{"compound": "Sr2NBr(0001)/LiF(100)", "method": "r2SCAN+rVV10 with HSE06 band edges", "valence offset (film less substrate) [eV]": 3.33, "conduction offset (film less substrate) [eV]": -5.64}
{"compound": "V2O5(001)/FeP2(010)", "method": "r2SCAN+rVV10 with HSE06 band edges", "valence offset (film less substrate) [eV]": -1.41, "conduction offset (film less substrate) [eV]": -0.189}
{"compound": "ScNbO4(010)/ZnO(10-10)", "method": "r2SCAN+rVV10 with HSE06 band edges", "valence offset (film less substrate) [eV]": -1.13, "conduction offset (film less substrate) [eV]": 1.49}
{"compound": "SrBi2O4(100)/GaP(110)", "method": "r2SCAN+rVV10 with HSE06 band edges", "valence offset (film less substrate) [eV]": -1.01, "conduction offset (film less substrate) [eV]": 0.307}
{"compound": "I-42d ZnSnSb2(110) on C2/m Ga4GeO8(001)", "method": "r2SCAN+rVV10 with HSE06 band edges", "valence offset (film less substrate) [eV]": 3.30, "conduction offset (film less substrate) [eV]": -0.589}
{"compound": "Sb2Te2Se(0001)/cubic HfO2(111)", "method": "r2SCAN+rVV10 with HSE06 band edges", "valence offset (film less substrate) [eV]": 3.10, "conduction offset (film less substrate) [eV]": -2.13}
{"compound": "cubic GeTe(100)/tetragonal ZrO2(001)", "method": "r2SCAN+rVV10 with HSE06 band edges", "valence offset (film less substrate) [eV]": 4.72, "conduction offset (film less substrate) [eV]": -0.687}
{"compound": "F-43m ZnS(110) on Pnma Sb2S3(100)", "method": "r2SCAN+rVV10 with HSE06 band edges", "valence offset (film less substrate) [eV]": -0.294, "conduction offset (film less substrate) [eV]": 1.33}
{"compound": "F-43m BeS(110) on P21/c TaON(100)", "method": "r2SCAN+rVV10 with HSE06 band edges", "valence offset (film less substrate) [eV]": 1.20, "conduction offset (film less substrate) [eV]": 2.20}
{"compound": "monoclinic HfZrO4(10-2) [ferroelectric hafnia (210)]/Ta2O5(100)", "method": "r2SCAN+rVV10 with HSE06 band edges", "valence offset (film less substrate) [eV]": 0.679, "conduction offset (film less substrate) [eV]": 1.71}
{"compound": "K3AuO(110)/Cu2SnS3(010)", "method": "r2SCAN+rVV10 with HSE06 band edges", "valence offset (film less substrate) [eV]": -0.0756, "conduction offset (film less substrate) [eV]": 0.729}
{"compound": "TiS3(001)/rhombohedral Al2O3(11-23), fit 3", "method": "r2SCAN+rVV10 with HSE06 band edges", "valence offset (film less substrate) [eV]": 0.970, "conduction offset (film less substrate) [eV]": -6.14}
{"compound": "SrSb2O6(11-20)/La2Pd2O5(110)", "method": "r2SCAN+rVV10 with HSE06 band edges", "valence offset (film less substrate) [eV]": -2.47, "conduction offset (film less substrate) [eV]": -0.472}
{"compound": "BaSiO3(001)/KDyS2(10-14)", "method": "r2SCAN+rVV10 with HSE06 band edges", "remark": "4f levels left out", "valence offset (film less substrate) [eV]": -2.12, "conduction offset (film less substrate) [eV]": 1.18}
{"compound": "GaP(110)/InGaN2(100) [wurtzite (11-20)]", "method": "r2SCAN+rVV10 with HSE06 band edges", "valence offset (film less substrate) [eV]": 0.285, "conduction offset (film less substrate) [eV]": 0.903}
{"compound": "K2S3(010)/MgS(100)", "method": "r2SCAN+rVV10 with HSE06 band edges", "valence offset (film less substrate) [eV]": 0.288, "conduction offset (film less substrate) [eV]": -1.18}
{"compound": "CaCd2P2(10-11)/Cu3PSe4(010)", "method": "r2SCAN+rVV10 with HSE06 band edges", "valence offset (film less substrate) [eV]": 0.424, "conduction offset (film less substrate) [eV]": 0.971}
{"compound": "PrSF(001)/cubic GaN(100)", "method": "r2SCAN+rVV10 with HSE06 band edges", "remark": "4f levels left out", "valence offset (film less substrate) [eV]": 0.00776, "conduction offset (film less substrate) [eV]": -0.919}
{"compound": "CsS(011)/ZnO(11-20)", "method": "r2SCAN+rVV10 with HSE06 band edges", "valence offset (film less substrate) [eV]": 1.37, "conduction offset (film less substrate) [eV]": 1.56}
{"compound": "F-43m BP(110) on Fd-3m Si(111), fit 4", "method": "r2SCAN+rVV10 with HSE06 band edges", "valence offset (film less substrate) [eV]": -0.545, "conduction offset (film less substrate) [eV]": 0.290}
{"compound": "Ba3As2O8(0001)/Ta3N5(110)", "method": "r2SCAN+rVV10 with HSE06 band edges", "valence offset (film less substrate) [eV]": -2.85, "conduction offset (film less substrate) [eV]": 1.18}
{"compound": "LaN(100)/BaSnO3(100)", "method": "r2SCAN+rVV10 with HSE06 band edges", "valence offset (film less substrate) [eV]": 2.10, "conduction offset (film less substrate) [eV]": 0.158}
{"compound": "Cmce LaOS(110) on P63/mmc LiO(10-10)", "method": "r2SCAN+rVV10 with HSE06 band edges", "valence offset (film less substrate) [eV]": 1.79, "conduction offset (film less substrate) [eV]": -0.0612}
{"compound": "As2Se3(010)/BaSnO3(110), fit 2", "method": "r2SCAN+rVV10 with HSE06 band edges", "valence offset (film less substrate) [eV]": 2.15, "conduction offset (film less substrate) [eV]": 1.53}